Calculations on the reaction Hf(CH3)2Cp2(g) + 1/2 Si2Cl6(g) + 11/2 H2(g) → HfSi(s) + 6 C2H4(g) + 3 HCl(g) with r²SCAN+rVV10//rev-vdW-DF2 (remark: this method missed its lab check, putting depositions too far uphill) yield an electronic energy of reaction of 4.01 eV, a reaction free energy ΔG(T = 200 °C, pi = 1 bar for each gas) of 2.37 eV, a reaction free energy ΔG(T = 300 °C, pi = 1 bar for each gas) of 1.93 eV and a reaction free energy ΔG(T = 400 °C, pi = 1 bar for each gas) of 1.51 eV.

Calculations on hafnium-site lanthanum in HfO₂ (Pca2₁, no. 29) (overall spin moment 1 μB when the defect charge is 0, 0 μB when it is -1) with DD-r²SCAN (remark: the same atoms are lower as another defect; such values missed their lab check) yield an effective mode energy in charge state 0, one-dimensional 0/-1 configuration coordinate of 29 meV, an E_rel (q = -1, from the q = 0 geometry) of 1.61 eV, a Huang–Rhys factor on the q = -1 potential energy surface, starting from the q = 0 structure of 45, an effective mode energy in charge state -1, one-dimensional 0/-1 configuration coordinate of 31 meV and a 0 K emission peak width (FWHM) for capture of a CBM electron by the 0 charge state of 0.64 eV.

Calculations on an In atom (bonded to 6 O; 3.45 Å from the defect) at interstitial H (charge -1; as H on metal; nearest metals Zn at 1.7 Å, Zn at 1.7 Å, Zn at 2.6 Å, Zn at 2.7 Å and Zn at 3.0 Å) in amorphous mixed oxide of indium, gallium and zinc in the atomic proportions 2:1:3 with HSE06 on r²SCAN geometries (remark: such values missed their lab check, which had only other elements; a learned potential made the glass; usually not the lowest form at this charge; includes a lasting rearrangement of the glass) yield a ¹¹⁵In C_Q of -246 MHz.

Calculations on the band of the symmetric C-H stretch of CH3 bonded to N (the higher in wavenumber of 2 such; 2 modes per cell) at the reacting site after the step Hf(NEtMe)4 → Hf(NEtMe)3* + NEtMe* on bare Ge(100), with buckled dimers (p(2×2)) (1.3 nm² cell) with PBEsol (remark: not checked against measurements; another conformer than in r2SCAN+rVV10; the product may have lower forms; rough, from few k-points) yield an IIR per cell (in-plane, x + y) of 110 km/mol.